Simulation summary

When the indium scandium aluminum nitride InSc2Al4N7 (space group R3m, No. 160) (biaxially strained by +1% in the (0001) plane) is calculated with r²SCAN, the strain normal to the (0001) plane is -0.479 %.